Calculated properties

Crystal	Case	Method	Remark	Binding energy of the Mo 3d5/2 photoemission line (zero at the Fermi level, calibrated using one measured line) [eV]	Mo 3d5/2 chemical shift referenced to the substrate's own Mo 3d5/2 line [eV]
bare (110)-oriented molybdenum surface	surface Mo atom (bonded to 10 Mo, and to Cl of the adsorbate; level with the adsorbate-free surface's top heavy atom; one of 8 alike) beside reacted MoOCl4 (split into ClMoO (on Mo) and 3 × Cl (on Mo)), θ = 0.89 nm⁻²	RPBE ΔSCF on r²SCAN+rVV10 geometries	its lab check passed, but had no case like this; other products may be lower	227.71	-0.18